Simulation summary

Compound	Symmetry	Case	Functional	Remark	Result
TiSi2GeO8	P-1, #2	at 4 gigapascals	GGA-PBEsol	-	calculated smallest direct gap 1.714 eV
CdZnTe2	P-4m2	-	r²SCAN+D3(BJ)-ATM	-	lowest optical phonon at the zone centre (negative if imaginary) 43.67 cm⁻¹
GaAl3O6	R3, #146	biaxially strained by +1% in the (0001) plane	GGA-PBEsol	-	strain normal to the (0001) plane -0.562 %
Sc3GaO6	R3, #146	biaxially strained by -1% in the (0001) plane	rev-vdW-DF2	doubtful	hole mass (harmonic mean over directions) 2.778 m_e
RuTiSr2O6	I4/m, #87	-	MACE-MPA-0 (machine-learned potential)	-	lowest optical phonon at the zone centre (negative if imaginary) 15.19 cm⁻¹
Al7Co	P2/m, #10	biaxially strained by +3% in the (001) plane	PET-OMAD-S (machine-learned potential)	-	volume 15.2 Å³ per atom
In2O	Pn-3m, #224	-	WC	-	density of states within about 0.2 eV of the Fermi level 0.525 states/eV per atom
Nb2Mo2Ge3Si5	Amm2	-	r²SCAN	-	density 6.973 g/cm³; mean distance to the nearest neighbour 2.659 Å; lattice constant a 9.282 Å; lattice constant b 4.647 Å; lattice constant c 8.127 Å; mean distance from the Nb site to its 10 nearest neighbours 2.686 Å
TiCr2KF11	C2/m, #12	-	r²SCAN	-	largest spin moment on one atom 2.860 μB
Li3LaPBi	P3m1, #156	-	GGA-PBE	-	density 5.239 g/cm³; mean distance to the nearest neighbour 2.731 Å; lattice constant a 4.488 Å; lattice constant c 7.264 Å; mean distance from the Bi site to its 10 nearest neighbours 3.034 Å
TiHfSr2O6	Fm-3m, #225	biaxially strained by +1.6% in the (001) plane	GGA-PBE	-	density 6.088 g/cm³; mean distance to the nearest neighbour 2.169 Å; shortest distance from O to its first shell of neighbours 1.947 Å; longest distance from O to its first shell of neighbours 2.103 Å; strain normal to the (001) plane -0.830 %
KBBF (Be2KBO3F2)	-	-	GGA-PBE	-	static dielectric constant 5.7
YLuO3	P-3m1	-	optB88-vdW	-	electron effective mass 0.84 electron masses
FeBr2	-	sheet	HSE06	-	magnetic moment 1.33 μB per atom
ZnHgCdS3	P3m1, #156	biaxially strained by -2.4% in the (0001) plane	GGA-PBEsol	-	lowest optical phonon at the zone centre (negative if imaginary) 26.21 cm⁻¹
NbVO5	Cm	+3% biaxial strain in the (001) plane, other dimensions held	GGA-PBE	-	hole mass (harmonic mean over directions) 2.328 m_e; energy relative to the unstrained cell 26.24 meV/atom; mean in-plane stress, positive in tension 9.601 GPa